r²SCAN+rVV10 predicts that C₂H₆KO₆P (P2₁/c) has a mh* (∥ b) of 15 m₀, a mh* normal to the bc plane of 19 m₀ and a c-axis hole effective mass of 26 m₀.
r²SCAN+rVV10 gives BaAg₂GeSe₂S₂ (C2) a mh* (∥ b) of 0.35 m₀, a valence-band hole effective mass at an angle of 18° to c of 0.36 m₀ and a hole effective mass at 18° from the normal to the bc plane of 0.74 m₀.
r²SCAN+rVV10 gives Rb₂PbBr₄ (Pbam) a mh* (∥ b) of 0.74 m₀, a mh* along a of 2.0 m₀ and a c-axis hole effective mass of 2.5 m₀.
DFT-r2SCAN gives TmMoO₄Br (P-1) a mh* along a of 0.38 m₀.
r²SCAN+rVV10 gives Cs₃PdBr₅ (P4/mbm) a hole effective mass mh* in the (001) plane of 5.2 m₀ and a c-axis hole effective mass of 3.8 m₀.
r²SCAN+rVV10 gives Rb₂NaBiCl₆ (P2₁/c) a hole effective mass perpendicular to the ab plane of 4.2 m₀, a mh* (∥ b) of 7.4 m₀ and a mh* along a of 11 m₀.
r²SCAN+rVV10 gives C₇H₅ClN₂O (P2₁/c) a mh* (∥ b) of 1.7 m₀, a mh* along [10−1] of 5.2 m₀ and a hole effective mass at 22° from the normal to the bc plane of 27 m₀.
r²SCAN+rVV10 gives K₂AuI (P2₁/m) a hole effective mass at 2° from the normal to the bc plane of 1.2 m₀, a mh* (∥ b) of 2.9 m₀ and a valence-band hole effective mass at an angle of 2° to c of 3.3 m₀.